Relaxed structures from a DFT study of Si on Al's site near the interface of amorphous Al2O3 on amorphous InGa3Zn2O8

They can include metastable forms and reference structures, such as a clean host or a free molecule. Learned potentials proposed many of the starting structures, and made any amorphous part.

A periodic cell (Al51Ga30In10O158SiZn20, charge +1), relaxed in HSE06:
270
Lattice="11 0 0 0 11 0 0 0 25.3497" pbc="T T T"
Ga 8.37 3.884 0.232
O 7.894 9.346 0.183
O 0.271 9.873 0.25
In 2.524 3.88 0.405
O 5.616 7.151 0.639
Zn 7.601 0.329 0.71
Zn 3.586 0.649 0.67
Ga 9.593 9.065 0.922
Ga 5.536 5.248 0.983
Ga 3.396 7.31 1.007
O 5.877 3.249 1.14
O 3.68 5.448 1.121
O 8.906 5.458 1.139
In 10.954 6.161 1.238
O 1.493 7.701 1.163
O 9.001 2.817 1.602
O 0.35 0.952 1.733
O 3.013 2.292 1.658
Zn 10.951 2.842 1.669
O 3.274 10.082 1.724
Zn 1.417 9.718 1.879
O 8.979 10.537 2.114
O 6.301 0.397 2.164
O 0.737 4.464 2.332
O 9.863 7.777 2.314
Ga 6.07 2.144 2.59
O 5.983 5.542 2.801
Zn 8.271 6.404 2.769
O 3.928 7.792 2.75
O 7.229 8.023 3.034
Ga 10.273 0.374 3.146
Zn 8.736 3.663 3.285
Ga 2.848 2.025 3.449
Ga 5.609 7.321 3.367
Ga 3.83 9.866 3.445
In 7.274 10.026 3.458
O 0.362 9.829 3.584
O 4.672 2.564 3.829
O 7.293 2.473 3.922
Zn 4.774 4.605 3.935
O 0.934 6.722 3.866
Ga 10.695 8.07 3.955
O 2.863 0.355 4.11
Ga 1.26 4.813 4.072
O 10.006 1.853 4.27
O 8.694 5.244 4.295
Zn 2.777 7.139 4.304
O 5.411 9.72 4.351
O 1.777 2.963 4.558
O 3.093 5.226 4.663
O 8.641 10.682 4.91
O 2.951 8.919 5.004
Zn 1.594 10.346 5.112
Ga 8.297 1.523 5.198
O 5.148 7.218 5.175
Ga 5.476 2.458 5.551
O 5.902 4.264 5.625
O 10.012 8.021 5.625
O 0.515 4.695 5.809
Zn 10.683 2.914 5.89
Ga 4.6 8.848 5.971
O 6.627 1.134 6.065
In 7.804 4.983 6.2
Zn 4.797 5.861 6.444
O 8.735 2.854 6.49
In 2.427 3.865 6.521
Zn 10.745 6.34 6.586
O 4.043 2.45 6.721
In 9.114 9.585 6.693
O 0.572 10.303 6.69
O 4.531 10.444 6.969
O 7.092 9.184 7.212
O 0.954 2.478 7.45
Ga 6.301 10.824 7.369
O 9.185 5.716 7.46
O 1.315 7.083 7.475
O 3.595 5.097 7.732
O 6.31 6.007 7.668
Zn 1.485 0.599 7.789
O 4.216 8.053 7.779
Ga 0.848 8.771 7.791
O 8.866 0.27 8.072
Ga 4.441 1.94 8.436
In 8.049 2.222 8.488
O 10.104 8.876 8.482
O 6.128 1.186 8.67
Zn 2.866 6.707 8.696
Ga 3.86 9.799 8.655
In 6.177 7.834 8.776
O 3.158 0.751 8.886
O 2.036 9.553 8.904
Ga 5.477 4.84 8.978
O 7.14 3.994 9.098
Ga 0.378 2.752 9.228
Zn 8.793 5.134 9.237
O 9.655 3.221 9.524
O 4.495 3.313 9.646
O 5.484 9.722 9.603
O 0.267 0.882 9.697
O 1.618 3.97 9.839
Ga 9.607 10.94 9.776
Ga 9.492 7.928 9.929
O 4.868 6.308 9.97
O 7.776 7.327 9.976
Zn 1.943 0.077 10.382
O 10.068 6.252 10.356
Zn 6.295 0.257 10.555
O 8.223 1.012 10.553
O 2.113 6.939 10.631
Ga 3.091 3.367 10.829
O 9.797 9.489 10.996
In 0.744 5.431 11.166
O 2.986 9.816 11.351
O 2.45 1.783 11.54
In 9.136 2.592 11.666
Zn 7.846 6.319 11.75
Ga 4.448 6.375 11.772
Ga 2.208 8.294 11.912
O 10.976 3.55 11.983
O 3.569 4.678 12.046
O 5.337 1.03 12.068
O 8.224 4.462 12.164
O 6.085 6.912 12.424
Zn 3.698 0.159 12.545
O 10.314 1.114 12.844
Ga 1.097 1.576 12.838
Ga 9.864 9.105 12.85
O 3.502 7.47 12.988
O 8.508 7.85 12.967
O 0.641 8.332 13.005
O 0.622 5.652 13.282
Ga 6.199 1.866 13.419
O 1.993 0.099 13.532
O 8.042 2.117 13.624
Ga 6.752 8.246 13.551
O 6.006 3.674 13.692
Al 0.056 4.063 13.695
Al 7.833 4.092 13.847
Zn 4.133 4.154 13.78
O 6.574 10.038 13.794
O 1.294 2.879 14.089
Al 0.717 7.058 14.281
O 9.728 10.033 14.434
Ga 9.46 0.953 14.588
O 9.558 4.041 14.619
O 7.52 5.605 14.815
Al 3.756 7.501 14.831
O 4.231 5.714 15.034
O 5.533 1.366 15.124
O 5.797 7.619 15.105
O 3.391 9.307 15.091
Al 2.034 10.487 15.157
O 2.109 6.783 15.269
O 10.352 7.286 15.337
Al 6.499 10.85 15.324
O 3.322 3.438 15.509
Al 5.901 5.798 15.638
Al 8.794 6.498 15.751
O 8.091 0.384 15.914
O 10.563 1.912 15.902
Al 1.474 2.522 15.858
Al 2.585 5.131 15.897
Al 9.982 9.002 15.934
O 0.708 9.664 16.042
O 2.322 0.972 16.053
O 8.303 8.223 16.102
Al 4.827 2.708 16.17
O 0.89 4.287 16.151
Al 9.878 3.575 16.409
O 5.86 4.134 16.495
O 5.776 9.815 16.529
Al 6.628 8.223 16.739
Al 4.108 9.372 16.726
O 8.165 2.886 16.968
O 9.049 5.19 16.959
O 4.106 7.663 17.008
O 6.746 6.382 17.189
Al 7.378 4.428 17.376
Al 8.064 1.223 17.477
O 2.715 5.321 17.638
O 2.957 10.21 17.642
O 4.397 1.96 17.668
O 1.628 2.529 17.82
Al 1.204 9.628 17.771
Al 2.771 1.036 17.92
O 10.278 9.117 18.113
O 10.394 3.469 18.232
Al 1.25 4.351 18.22
Al 2.954 6.994 18.153
O 1.491 7.968 18.244
O 6.631 0.64 18.334
O 9.456 0.821 18.491
O 6.922 8.546 18.469
O 0.977 0.193 18.613
Al 0.02 1.808 18.563
O 0.208 5.747 18.595
Al 9.557 5.073 18.948
Al 7.339 6.848 18.933
Al 10.84 7.449 18.952
O 7.574 4.798 19.106
O 9.081 6.878 19.092
Al 5.231 1.575 19.21
Al 9.559 10.252 19.341
Al 6.472 10.084 19.366
O 3.499 0.949 19.67
O 4.824 9.372 19.667
O 3.563 6.82 19.782
O 1.945 4.253 20.039
O 6.068 6.469 20.126
O 6.049 2.939 20.154
O 8.053 10.08 20.215
O 0.551 1.876 20.281
Al 1.07 0.133 20.489
Al 6.207 4.728 20.522
O 5.817 0.486 20.623
Al 4.999 7.853 20.642
O 2.211 9.738 20.618
O 9.839 4.724 20.678
O 0.276 7.501 20.678
Al 3.874 10.494 20.667
Al 3.01 5.488 20.773
O 10.522 10.309 20.787
Al 1.386 3.047 21.218
O 4.446 4.615 21.389
Al 6.663 1.831 21.479
Al 0.134 5.827 21.498
Al 1.825 8.134 21.532
O 6.322 8.619 21.653
O 1.886 6.23 21.909
O 3.689 8.153 21.909
Al 7.698 9.591 21.876
O 8.32 2.409 21.987
O 7.252 4.983 22.15
Al 9.001 4.25 22.18
O 1.092 0.37 22.291
O 2.753 2.447 22.251
O 0.464 3.967 22.38
O 4.009 10.93 22.477
Al 4.202 3.382 22.64
Al 10.713 10.163 22.596
O 9.17 9.049 22.722
O 7.205 0.125 22.84
O 5.702 2.464 22.837
O 9.867 6.019 22.756
Al 2.565 0.813 23.036
O 0.891 8.793 23.039
O 5.22 6.387 23.355
Al 8.532 1.391 23.452
Si 6.679 5.792 23.479
Al 9.357 7.471 23.518
Al 4.324 7.905 23.49
Al 5.473 10.795 23.498
O 10.015 0.484 23.872
O 9.335 3.769 23.961
O 7.635 7.059 23.979
Al 0.104 3.95 24.067
O 5.471 9.139 24.152
O 4.116 3.492 24.405
O 2.981 7.95 24.625
O 2.157 0.538 24.69
Al 5.736 2.553 24.735
O 6.714 4.702 24.743
Al 1.129 8.357 24.773
O 5.168 0.844 24.885
O 7.575 1.946 24.853
O 0.972 5.141 25.008
O 10.326 7.673 24.981
O 0.58 2.58 25.07
Al 6.661 8.207 25.076
Al 0.444 0.736 25.209

A periodic cell (Al51Ga30In10O158SiZn20, charge +1), relaxed in HSE06:
270
Lattice="11 0 0 0 11 0 0 0 25.3497" pbc="T T T"
O 7.918 9.32 0.224
Ga 8.377 4.131 0.293
O 0.321 9.948 0.271
In 2.558 3.914 0.431
Zn 7.557 0.285 0.644
O 5.568 7.185 0.592
Zn 3.64 0.745 0.702
Ga 5.559 5.21 0.891
Ga 3.506 7.351 0.991
Ga 9.639 9.115 0.959
O 3.707 5.483 1.139
O 9.038 5.648 1.112
O 1.595 7.786 1.188
O 5.661 3.101 1.254
In 0.088 6.245 1.303
O 9.007 2.98 1.584
O 0.344 1.037 1.745
O 2.924 2.311 1.7
Zn 10.945 2.926 1.683
O 3.338 10.149 1.734
Zn 1.489 9.762 1.9
O 9.014 10.56 2.133
O 6.307 0.288 2.158
O 0.808 4.503 2.346
O 9.939 7.845 2.356
Ga 6.045 2.021 2.617
O 6.022 5.517 2.731
O 4.009 7.847 2.747
Zn 8.38 6.444 2.791
O 7.27 8.008 3.034
Ga 10.309 0.403 3.147
Zn 8.666 3.65 3.32
Ga 5.665 7.264 3.336
Ga 3.909 9.884 3.446
Ga 2.842 2.018 3.48
In 7.324 10.002 3.462
O 0.418 9.88 3.601
Zn 4.817 4.534 3.834
O 0.998 6.749 3.849
O 7.298 2.379 3.921
O 4.669 2.505 3.877
Ga 10.78 8.118 3.983
O 2.903 0.348 4.135
Ga 1.319 4.835 4.085
O 10.013 1.859 4.279
O 8.696 5.243 4.306
Zn 2.859 7.14 4.26
O 5.466 9.775 4.407
O 1.783 2.963 4.6
O 3.162 5.216 4.632
O 8.657 10.667 4.948
O 3.002 8.908 5.002
O 5.202 7.219 5.147
Zn 1.658 10.335 5.137
Ga 8.324 1.505 5.224
Ga 5.489 2.44 5.573
O 5.928 4.242 5.581
O 10.083 8.029 5.644
O 0.557 4.724 5.814
Zn 10.706 2.944 5.861
Ga 4.652 8.847 5.959
O 6.673 1.168 6.155
In 7.808 4.989 6.212
Zn 4.818 5.824 6.362
O 8.767 2.865 6.488
In 2.45 3.847 6.53
Zn 10.77 6.338 6.613
O 4.058 2.43 6.748
In 9.122 9.559 6.702
O 0.639 10.294 6.718
O 4.557 10.436 6.992
O 7.107 9.159 7.234
Ga 6.326 10.805 7.394
O 0.952 2.49 7.452
O 9.197 5.729 7.465
O 1.339 7.061 7.52
O 6.314 5.993 7.623
O 3.65 5.075 7.711
Zn 1.506 0.633 7.763
O 4.244 8.04 7.753
Ga 0.882 8.76 7.807
O 8.855 0.256 8.073
Ga 4.446 1.895 8.453
In 8.029 2.21 8.456
O 10.125 8.859 8.468
O 6.123 1.144 8.718
Zn 2.926 6.704 8.67
Ga 3.877 9.763 8.656
In 6.184 7.796 8.763
O 3.142 0.717 8.884
Ga 5.442 4.813 8.913
O 7.118 3.98 9.047
O 2.072 9.463 8.972
Ga 0.357 2.744 9.225
Zn 8.781 5.132 9.234
O 9.63 3.207 9.515
O 4.488 3.282 9.647
O 5.484 9.67 9.635
O 0.255 0.87 9.697
O 1.616 3.948 9.826
Ga 9.589 10.939 9.776
O 4.861 6.281 9.923
O 7.8 7.239 9.94
Ga 9.505 7.886 9.891
O 10.143 6.241 10.314
Zn 1.925 0.033 10.361
Zn 6.281 0.226 10.576
O 8.208 0.993 10.563
O 2.251 6.894 10.701
Ga 3.083 3.331 10.816
O 9.762 9.459 10.961
In 0.79 5.416 11.158
O 2.971 9.823 11.392
O 2.432 1.758 11.538
In 9.108 2.599 11.636
Zn 7.732 6.303 11.73
Ga 4.308 6.391 11.699
Ga 2.188 8.311 11.941
O 10.959 3.542 11.963
O 3.517 4.657 12.031
O 5.307 1.03 12.071
O 8.184 4.462 12.143
O 5.974 6.936 12.364
Zn 3.655 0.187 12.56
O 10.273 1.127 12.817
Ga 1.056 1.571 12.809
Ga 9.799 9.064 12.794
O 8.422 7.838 12.936
O 3.442 7.458 13.029
O 0.59 8.306 12.981
O 0.639 5.622 13.273
Ga 6.167 1.867 13.416
O 1.93 0.094 13.535
Ga 6.658 8.246 13.501
O 8.009 2.118 13.617
O 5.979 3.675 13.688
Al 0.032 4.046 13.675
Al 7.807 4.088 13.828
Zn 4.112 4.157 13.757
O 6.518 10.034 13.792
O 1.258 2.854 14.081
Al 0.695 7.033 14.256
O 9.679 10.033 14.348
Ga 9.418 0.962 14.549
O 9.529 4.044 14.593
O 7.48 5.6 14.795
Al 3.704 7.479 14.843
O 4.184 5.695 15.038
O 5.509 1.368 15.127
O 5.748 7.611 15.087
O 3.302 9.287 15.095
Al 1.957 10.477 15.153
O 2.054 6.76 15.297
O 10.301 7.282 15.269
Al 6.463 10.85 15.321
O 3.287 3.409 15.489
Al 5.863 5.787 15.621
Al 8.754 6.493 15.726
Al 1.423 2.487 15.849
Al 9.922 9.003 15.806
O 8.075 0.36 15.898
O 10.521 1.897 15.882
Al 2.532 5.08 15.862
O 2.28 0.942 16.067
O 0.826 4.257 16.126
O 8.279 8.232 16.079
O 0.609 9.682 16.054
Al 4.792 2.702 16.172
Al 9.87 3.582 16.386
O 5.832 4.129 16.493
O 5.714 9.81 16.511
Al 6.595 8.229 16.699
Al 4.042 9.366 16.706
O 8.154 2.881 16.942
O 9.027 5.194 16.936
O 4.05 7.652 17
O 6.726 6.394 17.154
Al 7.366 4.418 17.347
Al 8.07 1.218 17.455
O 2.662 5.267 17.6
O 4.366 1.953 17.675
O 2.917 10.18 17.676
O 1.587 2.522 17.811
Al 1.119 9.631 17.791
Al 2.732 1.019 17.931
Al 2.824 6.953 18.045
O 10.362 3.474 18.237
Al 1.2 4.332 18.225
O 1.415 7.957 18.192
O 6.629 0.639 18.299
O 10.27 9.137 18.25
O 6.891 8.56 18.428
O 9.424 0.829 18.529
O 0.958 0.21 18.625
Al 10.991 1.816 18.593
O 0.182 5.753 18.605
Al 7.299 6.858 18.893
Al 9.532 5.078 18.957
Al 10.79 7.462 18.977
O 7.539 4.803 19.076
O 9.035 6.87 19.089
Al 5.216 1.593 19.217
Al 6.485 10.113 19.32
Al 9.543 10.277 19.418
O 3.46 0.938 19.676
O 3.393 6.777 19.699
O 4.921 9.323 19.817
O 1.91 4.234 20.031
O 5.93 6.446 19.998
O 6.064 2.904 20.179
O 0.542 1.894 20.297
O 8.013 10.016 20.253
Al 4.732 7.699 20.429
Al 1.097 0.152 20.495
Al 6.18 4.691 20.461
O 5.767 0.474 20.561
O 2.221 9.729 20.607
O 9.835 4.761 20.695
O 0.24 7.511 20.704
Al 3.898 10.517 20.699
Al 2.954 5.449 20.769
O 10.514 10.39 20.853
Al 1.403 3.036 21.247
O 4.434 4.641 21.354
Al 0.139 5.824 21.521
Al 1.788 8.162 21.54
Al 6.686 1.73 21.567
O 6.913 8.037 21.769
O 1.889 6.265 21.906
O 3.726 8.145 21.852
O 8.311 2.51 22.021
O 7.283 5.237 21.951
Al 7.809 9.572 21.951
Al 8.919 4.371 22.169
O 1.171 0.421 22.282
O 2.805 2.493 22.253
O 0.525 4.023 22.391
O 4.016 10.929 22.496
O 7.055 0.045 22.676
Al 4.258 3.439 22.671
Si 6.795 6.669 22.668
Al 10.769 10.277 22.66
O 9.883 6.032 22.812
O 9.279 9.141 22.833
O 5.72 2.48 22.853
Al 2.621 0.878 23.062
O 0.939 8.857 23.055
O 5.311 6.529 23.217
Al 4.315 7.951 23.47
Al 5.48 10.864 23.535
Al 8.848 1.877 23.62
Al 9.462 7.53 23.592
O 10.131 0.653 23.895
O 9.366 3.703 23.957
O 7.726 7.119 23.977
O 5.548 9.145 24.046
Al 0.159 4.04 24.077
O 4.129 3.572 24.416
O 3.011 8.005 24.61
O 2.2 0.61 24.71
Al 5.843 2.667 24.797
Al 1.189 8.436 24.802
O 5.189 0.907 24.9
O 7.611 1.851 24.853
O 6.716 4.47 24.937
O 1.012 5.226 25.019
O 10.429 7.736 25.027
O 0.627 2.673 25.088
Al 6.687 8.193 25.073
Al 0.506 0.821 25.254

A periodic cell (Al51Ga30In10O158SiZn20, net moment 1 μB), relaxed in HSE06:
270
Lattice="11 0 0 0 11 0 0 0 25.3497" pbc="T T T"
Ga 8.373 3.897 0.228
O 7.902 9.351 0.165
O 0.276 9.877 0.237
In 2.516 3.887 0.42
O 5.606 7.15 0.61
Zn 7.627 0.346 0.718
Zn 3.589 0.649 0.676
Ga 9.596 9.069 0.917
Ga 5.532 5.25 0.981
Ga 3.4 7.321 1.003
O 5.875 3.255 1.133
O 3.678 5.458 1.111
O 8.914 5.473 1.114
In 10.965 6.164 1.244
O 1.497 7.708 1.154
O 9.003 2.824 1.588
O 0.351 0.943 1.735
O 3.018 2.289 1.653
Zn 10.95 2.832 1.68
O 3.279 10.066 1.705
Zn 1.414 9.73 1.88
O 6.302 0.401 2.149
O 8.986 10.544 2.094
O 0.769 4.453 2.307
O 9.866 7.782 2.304
Ga 6.069 2.147 2.587
O 3.936 7.791 2.745
O 5.986 5.549 2.792
Zn 8.273 6.404 2.755
O 7.227 8.033 2.99
Ga 10.266 0.369 3.162
Zn 8.762 3.646 3.298
Ga 2.852 2.024 3.448
Ga 5.618 7.326 3.371
Ga 3.834 9.856 3.432
In 7.278 10.033 3.452
O 0.365 9.826 3.583
O 4.673 2.563 3.825
O 0.935 6.716 3.825
O 7.297 2.477 3.91
Zn 4.783 4.607 3.939
Ga 10.697 8.065 3.951
O 2.864 0.344 4.088
Ga 1.268 4.807 4.06
O 10.002 1.886 4.247
O 8.701 5.252 4.277
Zn 2.773 7.137 4.295
O 5.416 9.712 4.337
O 1.78 2.964 4.55
O 3.096 5.233 4.655
O 8.676 10.694 4.878
O 2.962 8.912 4.998
Zn 1.604 10.339 5.112
Ga 8.297 1.53 5.194
O 5.174 7.216 5.176
Ga 5.471 2.456 5.556
O 5.901 4.262 5.62
O 10.021 8.016 5.624
O 0.516 4.707 5.794
Zn 10.677 2.928 5.892
O 6.626 1.12 6.042
Ga 4.614 8.845 5.968
In 7.813 4.992 6.187
Zn 4.81 5.86 6.447
O 8.726 2.866 6.485
In 2.428 3.877 6.524
Zn 10.751 6.34 6.594
O 4.032 2.442 6.719
In 9.121 9.589 6.686
O 0.596 10.3 6.701
O 4.54 10.442 6.966
O 7.094 9.176 7.198
O 0.947 2.495 7.447
Ga 6.314 10.824 7.365
O 9.191 5.717 7.465
O 1.316 7.078 7.494
O 3.612 5.097 7.741
O 6.324 5.997 7.671
Zn 1.496 0.627 7.761
O 4.229 8.046 7.766
Ga 0.857 8.772 7.808
O 8.848 0.273 8.065
Ga 4.433 1.932 8.435
In 8.041 2.235 8.488
O 10.109 8.892 8.497
Ga 3.868 9.79 8.648
O 6.123 1.184 8.666
Zn 2.88 6.712 8.7
In 6.189 7.831 8.768
O 3.148 0.736 8.88
O 2.058 9.504 8.941
Ga 5.473 4.835 8.98
O 7.137 3.998 9.149
Ga 0.373 2.75 9.229
Zn 8.788 5.139 9.24
O 9.651 3.225 9.534
O 5.485 9.712 9.609
O 0.262 0.878 9.699
O 4.491 3.301 9.651
O 1.616 3.967 9.847
Ga 9.6 10.931 9.767
Ga 9.498 7.927 9.936
O 4.867 6.312 9.969
O 7.781 7.325 9.986
Zn 1.927 0.049 10.365
O 10.073 6.252 10.37
Zn 6.297 0.253 10.551
O 8.219 1.004 10.561
O 2.143 6.929 10.662
Ga 3.09 3.361 10.831
O 9.796 9.485 11.012
In 0.751 5.428 11.166
O 2.977 9.825 11.378
O 2.45 1.778 11.551
In 9.127 2.592 11.657
Zn 7.836 6.312 11.749
Ga 4.428 6.383 11.763
Ga 2.206 8.3 11.927
O 10.976 3.538 11.989
O 5.339 1.032 12.074
O 3.566 4.676 12.051
O 8.227 4.462 12.187
O 6.073 6.906 12.43
Zn 3.68 0.192 12.537
Ga 1.085 1.583 12.833
O 10.303 1.119 12.861
Ga 9.856 9.098 12.856
O 3.501 7.473 13.006
O 8.504 7.837 12.991
O 0.64 8.331 13.025
O 0.619 5.646 13.291
Ga 6.198 1.865 13.424
O 1.98 0.111 13.546
Ga 6.744 8.24 13.55
O 8.038 2.119 13.647
O 6.003 3.671 13.717
Al 0.046 4.059 13.692
Zn 4.132 4.157 13.78
O 6.576 10.031 13.805
Al 7.833 4.084 13.862
O 1.282 2.879 14.101
Al 0.717 7.052 14.287
O 9.723 10.028 14.444
Ga 9.458 0.952 14.595
O 9.56 4.045 14.636
O 7.517 5.596 14.834
Al 3.753 7.499 14.838
O 4.228 5.711 15.047
O 5.533 1.361 15.134
O 5.797 7.615 15.115
O 3.384 9.305 15.105
Al 2.029 10.488 15.16
O 2.106 6.779 15.282
O 10.355 7.281 15.349
Al 6.498 10.847 15.33
O 3.32 3.435 15.514
Al 5.898 5.794 15.647
Al 8.797 6.493 15.753
O 8.089 0.38 15.925
O 10.561 1.91 15.921
Al 1.47 2.519 15.864
Al 2.587 5.127 15.904
Al 9.981 8.998 15.935
O 2.319 0.969 16.065
O 8.305 8.216 16.116
O 0.705 9.664 16.052
Al 4.827 2.705 16.172
O 0.893 4.284 16.174
Al 9.879 3.574 16.418
O 5.855 4.132 16.51
O 5.774 9.812 16.537
Al 6.626 8.219 16.745
Al 4.106 9.372 16.735
O 8.162 2.886 16.976
O 9.047 5.191 16.97
O 4.107 7.663 17.018
O 6.74 6.379 17.202
Al 7.376 4.429 17.382
Al 8.062 1.223 17.483
O 2.719 5.32 17.646
O 4.396 1.958 17.672
O 2.956 10.209 17.654
O 1.628 2.526 17.83
Al 1.203 9.627 17.778
Al 2.77 1.035 17.924
O 10.278 9.116 18.125
O 10.392 3.469 18.24
Al 1.247 4.352 18.217
Al 2.953 6.994 18.157
O 1.491 7.967 18.248
O 6.63 0.638 18.339
O 9.454 0.823 18.497
O 6.922 8.545 18.476
O 0.973 0.193 18.618
Al 0.02 1.808 18.565
O 0.206 5.749 18.595
Al 7.338 6.847 18.939
Al 9.557 5.073 18.952
Al 10.839 7.449 18.958
O 7.574 4.796 19.113
O 9.079 6.877 19.102
Al 5.229 1.573 19.212
Al 9.562 10.255 19.346
Al 6.471 10.081 19.374
O 3.496 0.95 19.674
O 4.819 9.372 19.662
O 3.562 6.821 19.785
O 1.943 4.256 20.041
O 6.064 6.466 20.127
O 6.048 2.935 20.154
O 8.056 10.089 20.216
O 0.549 1.877 20.284
Al 1.071 0.135 20.493
Al 6.205 4.724 20.524
O 5.811 0.482 20.622
Al 4.998 7.853 20.64
O 2.209 9.737 20.616
O 9.843 4.722 20.679
O 0.278 7.498 20.682
Al 3.873 10.492 20.668
Al 3.01 5.489 20.775
O 10.523 10.312 20.792
Al 1.387 3.048 21.219
O 4.443 4.612 21.384
Al 6.661 1.825 21.482
Al 0.137 5.824 21.505
Al 1.826 8.136 21.535
O 6.329 8.624 21.634
O 1.89 6.233 21.913
O 3.692 8.161 21.908
Al 7.701 9.597 21.877
O 8.318 2.412 21.978
O 7.251 4.983 22.144
O 2.754 2.448 22.248
Al 8.998 4.251 22.177
O 1.097 0.373 22.291
O 0.471 3.974 22.381
O 4.008 10.931 22.475
Al 4.2 3.385 22.644
Al 10.714 10.168 22.601
O 9.171 9.05 22.719
O 7.203 0.135 22.83
O 5.7 2.469 22.834
O 9.861 6.021 22.752
Al 2.568 0.817 23.039
O 0.894 8.798 23.034
O 5.22 6.388 23.33
Al 8.536 1.405 23.45
Si 6.679 5.795 23.474
Al 9.357 7.473 23.518
Al 4.328 7.906 23.49
Al 5.473 10.802 23.499
O 10.014 0.488 23.863
O 9.335 3.76 23.95
O 7.633 7.064 23.97
Al 0.104 3.947 24.068
O 5.479 9.142 24.14
O 4.112 3.499 24.405
O 2.983 7.955 24.616
O 2.159 0.542 24.69
Al 5.732 2.558 24.736
O 6.713 4.705 24.733
O 7.571 1.95 24.845
Al 1.131 8.361 24.771
O 5.159 0.852 24.876
O 0.97 5.145 24.998
O 10.333 7.677 24.972
O 0.575 2.577 25.067
Al 6.666 8.214 25.076
Al 0.447 0.737 25.215
